Computed values

Formula & Functional & Static εr & observed \\
\hline
B3 aluminum phosphide & RPBE+D3 & 10.2 & static permittivity 9.8 (zincblende) \\